CrIr (P4/mmm, tetragonal), (1 1 0) slab, thickness t = 9.3 Å by TASK (remark: doubtful: the cells may be in different spin or electronic states, so their differences needn't come from the stated change) => electronic density of states near the Fermi level (within about 0.2 eV) 0.798 states/eV per atom
Mg3PtPd2 (P4/mmm), (101) surface, 11.5 Å film by r²SCAN => electronic density of states near the Fermi level (within about 0.2 eV) 0.295 states/eV per atom
Ag₃Cu (P4/nmm, tetragonal), (1 0 0) slab, thickness t = 4.3 Å by r²SCAN => electronic density of states near the Fermi level (within about 0.2 eV) 0.266 states/eV per atom
Hf2CuGa2 (P4/mbm), (100) surface, 9.5 Å film by GGA-PBEsol (remark: doubtful) => electronic density of states near the Fermi level (within about 0.2 eV) 0.649 states/eV per atom
Pd6AuIn8 (R-3), (11-20) surface, 7.8 Å film by GGA-PBEsol => electronic density of states near the Fermi level (within about 0.2 eV) 0.422 states/eV per atom
Nb4V2C3 (P31m), (10-10) surface, 18.2 Å film by GGA-PBEsol => electronic density of states near the Fermi level (within about 0.2 eV) 0.634 states/eV per atom
Sr₂Ag₂NiO₂Se₂ (I4/mmm, tetragonal), (1 0 0) slab, thickness t = 4.0 Å by HISS => electronic density of states near the Fermi level (within about 0.2 eV) 0.187 states/eV per atom, spin polarization around the Fermi energy -49.35 %, max. atomic spin moment m_s 1.546 Bohr magnetons
SrNbO₃ (R-3c, rhombohedral), (11-20) slab, thickness t = 8.5 Å by GGA-PBEsol => electronic density of states near the Fermi level (within about 0.2 eV) 0.386 states/eV per atom
Y₄CoPd (C2/c, monoclinic), (1 1 0) slab, thickness t = 12.7 Å by GGA-PBEsol => electronic density of states near the Fermi level (within about 0.2 eV) 1.232 states/eV per atom
ScGe, (001) film, about 10 Å thick by LDA => electronic density of states near the Fermi level (within about 0.2 eV) 0.772 states/eV per atom
Mn₂FeCo (I4/mmm, tetragonal), (1 0 0) slab, thickness t = 6.9 Å by GGA-PBEsol (remark: doubtful) => electronic density of states near the Fermi level (within about 0.2 eV) 1.473 states/eV per atom, spin polarization around the Fermi energy -28.27 %, max. atomic spin moment m_s 2.404 Bohr magnetons
AuSn₃Sb (P2₁/c, monoclinic), (0 1 0) slab, thickness t = 6.7 Å by GGA-PBEsol => electronic density of states near the Fermi level (within about 0.2 eV) 0.381 states/eV per atom